According to transition-state theory on HSE06-D3(BJ)//r2SCAN+rVV10, H2 adsorbed on a full inhibitor layer of butyltrihydroxysilane (bound by Si(nBu)(OH)3 + H* → SiC4H11O2* + H2O; 2.8 per nm²) on amorphous SiO2 with 4.1 OH/nm² (A = 1.45 nm² per cell) (remark: r2SCAN+rVV10 missed its lab check on layers' densities and losses; one patch of a glass that a learned potential made; the slab has a lower form) has an activation energy of non-dissociative desorption at 250 °C (Arrhenius) of 0.00 eV, a lg(k_des/s⁻¹), molecular desorption, T = 150 °C of 12.5, a lg(k_des/s⁻¹), molecular desorption, T = 250 °C of 12.5, a lg(k_des/s⁻¹), molecular desorption, T = 350 °C of 12.5 and a lg(k_des/s⁻¹), molecular desorption, T = 450 °C of 12.5.
According to rev-vdW-DF2//r2SCAN+rVV10, the reaction [C4H9S]* + MoCl5 → Cl* + [C4H9S]MoCl4 at a full inhibitor layer of butanethiol (bound by BuSH → C4H9S* + ½ H2; 5.6 per nm²), less one molecule per cell, on bare Cu(110) slab (A = 1.08 nm² per cell) (remark: not checked against measurements) has a reaction energy to the fully separated products, referenced to the separated reactants of -0.09 eV.
According to transition-state theory on HSE06-D3(BJ)//r2SCAN+rVV10, H2O adsorbed on a full inhibitor layer of benzotriazole (bound by benzotriazole + OH* → C6H4N3* + H2O; 4.2 per nm²) on amorphous HfO2 with 6.7 OH/nm² (1.19 nm² slab cell, gas phase at 10 Pa) (remark: r2SCAN+rVV10 missed its lab check on layers' densities and losses; one patch of a glass that a learned potential made) has a common logarithm of the fraction of sites occupied by the intact molecule at equilibrium at 250 °C, disregarding reactions of -3.5.
According to optB88-vdW//r2SCAN+rVV10, the reaction [C4H9S]* + HfCp2Me2 → Me* + [C4H9S]Hf(C5H5)2Me (HfCp2Me2 = bis(cyclopentadienyl)dimethylhafnium) at a full inhibitor layer of butanethiol (bound by BuSH → C4H9S* + ½ H2; 5.7 per nm²), less one molecule per cell, on bare Ru(0001) slab (A = 1.57 nm² per cell) (remark: not checked against measurements) has a reaction energy from the separated reactants to the adsorbed products of 2.41 eV.
At the rev-vdW-DF2//r2SCAN+rVV10 level, the reaction [C3H7O]* + MoCl5 → Cl* + [C3H7O]MoCl4 at a full inhibitor layer of isopropanol (bound by iPrOH → C3H7O* + ½ H2; 5.0 per nm²) on bare TiN(100) slab (A = 1.78 nm² per cell) (remark: not checked against measurements; from a constrained structure, not a true saddle; the adsorbed precursor is ionized, so this holds only at about one per cell) shows an activation energy from the adsorbed state of 2.93 eV.
According to rev-vdW-DF2//r2SCAN+rVV10, the reaction Hf(NO3)4 → HfN4O12* (with its ring open) at a full inhibitor layer of butanethiol (bound by BuSH → C4H9S* + ½ H2; 6.1 per nm²) on bare W(110) slab (A = 1.48 nm² per cell) (remark: not checked against measurements; other bonds change too; the inhibitors move aside, over an unknown barrier) has a reaction energy from the separated reactants to the adsorbed products of -4.98 eV.